First-principles data

Compound	System	Method	Remark	Result
reaction IrCp(CO)2* → Ir(cyclo[CCHCHCHCH])(CO)2* + H* on Ir(111) precovered with 1.9 (Cp) per nm²	lateral cell area: 1.61 nm²	rev-vdW-DF2	the layer has a lower arrangement that the search missed	r(C···H) of the scissile bond in the transition structure 1.44 Å; abs(ν_imag) at the TS, rigid slab 666 1/cm; net charge on the adsorbate at the saddle point (Bader partitioning) -0.47 e; ZPVE correction to the forward barrier height -0.14 eV
reaction Ru(hfac)2(CO)2* → Ru(CF3C(O)CC(CF3)O)(hfac)(CO)2* + H* on Ru(0001) precovered with 23.9 B per nm²	1.59 nm² cell, hfac: hexafluoroacetylacetonate	rev-vdW-DF2	the barrier may be too high, as the path starts above the reactants' lowest state; the search may have missed a lower arrangement of the layer	r(C···H) of the scissile bond in the transition structure 1.45 Å; abs(ν_imag) at the TS, rigid slab 1127 1/cm; net charge on the adsorbate at the saddle point (Bader partitioning) -1.61 e; ZPVE correction to the forward barrier height -0.18 eV
CH₃NH* → CH₂NH* + H* step on a η2-CuAl(001) slab with Al/Cu termination, Miller indices referred to axes b < c < a	-	rev-vdW-DF2	the saddle is mainly another motion than the bond's breaking	r(C···H) of the scissile bond in the transition structure 2.95 Å; abs(ν_imag) at the TS, rigid slab 37 1/cm; net charge on the adsorbate at the saddle point (Bader partitioning) -1.10 e; ZPVE correction to the forward barrier height -0.16 eV
reaction Rh(C2H4)2(acac)* + O* → Rh(CH3C(O)CHC(CH2)O)(C2H4)2* + OH* on Rh(111) precovered with 7.6 O per nm²	1.57 nm² cell, acac: acetylacetonate	rev-vdW-DF2	the layer has a lower arrangement that the search missed; the layer rearranges into a higher form than its reference, and a lower one may exist; the search may have missed a lower arrangement of the layer	r(C···H) of the scissile bond in the transition structure 1.44 Å; H-O bond length in the transition state (forming bond) 1.18 Å; abs(ν_imag) at the TS, rigid slab 1125 1/cm; net charge on the adsorbate at the saddle point (Bader partitioning) -0.53 e; ZPVE correction to the forward barrier height -0.20 eV